Q: What does a mean-field microkinetic model on RPBE//rev-vdW-DF2 (worse than guessing on published processes) give for thermal ALD of iridium on Ir(111) with IrF$_6$ as the precursor, followed by NH$_3$ and then H$_2$ (doses: 10 Pa for 2 s then 100 Pa for 10 s then 100 Pa for 10 s, with 5 s purges) (remark: this model missed its lab check; no growth of Ir; that may be false, as this functional puts deposition too far uphill)?
A: The net per-cycle Ir growth at 100 °C is 0.00 atoms/nm², the net per-cycle Ir growth at 200 °C is 0.00 atoms/nm² and the net per-cycle Ir growth at 300 °C is 0.00 atoms/nm².